1. O_Si defect 1.9 Å beneath the Co/Si-terminated (110) surface of CoSi2, O relaxes off the site: rev-vdW-DF2 (remark: this method missed its lab check on pure metals; metastable, as the impurity lies lower away from the site) substitution energy (O taken from gaseous H2O minus H2, Si returned to solid Si) 2.24 eV, segregation energy (from the like site 3.8 Å deep, negative if this site is favored) -0.52 eV
2. substitutional Ni impurity at a lattice site 3.7 Å beneath the (110) surface of Cu: RPBE on rescaled rev-vdW-DF2 geometries (remark: the same calculation in rev-vdW-DF2 missed its lab check on pure metals) substitution energy (Ni taken from ferromagnetic solid Ni, Cu returned to solid Cu) -0.03 eV
3. Cu-doped stepped Mo(321) (one dopant atom on the Mo site 4.0 Å below the surface): r2SCAN+rVV10 on rescaled rev-vdW-DF2 geometries (remark: the same calculation in rev-vdW-DF2 missed its lab check on pure metals) substitution energy (Cu taken from solid Cu, Mo returned to solid Mo) 1.18 eV
4. Ga substituting for one Si atom in the top layer of the Ni/Si-terminated NiSi(111) surface, axes b < a < c: RPBE on rescaled rev-vdW-DF2 geometries (remark: the same calculation in rev-vdW-DF2 missed its lab check on pure metals) substitution energy (Ga taken from gaseous GaH3 minus 3/2 H2, Si returned to solid Si) -1.29 eV, segregation energy (from the like site 4.9 Å deep, negative if this site is favored) -0.39 eV